Calculated properties

We ran PBEsol on neutral Mo_S (next to 2 Mo and 1 W) in a sheet of ZrWMoS6 (supercell size: 27 atoms) (remark: doubtful) and found that its electron work function is 5.66 eV.

When the (110) surface of ScTiIrNi (F-43m) (10.9 Å film) is calculated with r2SCAN+rVV10, the electron work function is 3.94 eV.

When the (010) surface of TaNiGe (#62) (7.5 Å thick) is calculated with SG4, the electron work function is 4.56 eV.

When the (010) surface of Cu2GeSeTe2 (#44) (12.3 Å thick) is calculated with rVV10, the electron work function is 4.84 eV.

When the (110) surface of Sc5Ir4Ga (P4/mmm) (4.5 Å film) is calculated with LDA, the electron work function is 3.53 eV.

Measurements on Ga (Cmce) find a work function of 4.36 eV. We ran HSE06 on the (110) surface of gallium-III (#139) (9.9 Å thick) and found that its electron work function is 4.27 eV.

When the (100) surface of Y2Au2Bi (#127) (11.8 Å thick) is calculated with HSE06, the electron work function is 3.61 eV.

When the (11-20) surface of AuGa (#194) (7.7 Å thick) is calculated with HSE06, the electron work function is 4.29 eV.

We ran BLYP on the (100) surface of MoPt3 (#139) (7.7 Å thick) and found that its electron work function is 5.02 eV.

When the (100) surface of LaTiGe (P4/nmm) (10.3 Å film) is calculated with PBEsol, the electron work function is 3.24 eV.

When the (101) surface of Nb5WMn4 (#123) (12.0 Å thick) is calculated with HSE06, the electron work function is 4.05 eV.

When the (010) surface of Y6AsSe5 (#12) (18.1 Å thick) is calculated with HSE06, the electron work function is 2.60 eV.

We ran PBEsol on the (100) surface of Fe3PtNi3 (#107) (5.1 Å thick) (remark: doubtful: the cells may differ in a second way, such as a distortion that only some of them made, so their differences needn't come from the stated change) and found that its electron work function is 4.63 eV.

We ran r2SCAN on the (010) surface of La2AlSi (#11) (12.2 Å thick) and found that its electron work function is 2.92 eV.

We ran PBEsol on a (110)-oriented film of Co2PtAl3 (ca. 8 Å thick, in the ordered crystal's own setting, outermost Al sites occupied by Ru) and found that its electron work function is 5.26 eV.

When the (110) surface of Mg5Rh4Pt (P4/mmm) (8.7 Å film) is calculated with PBEsol, the electron work function is 4.30 eV.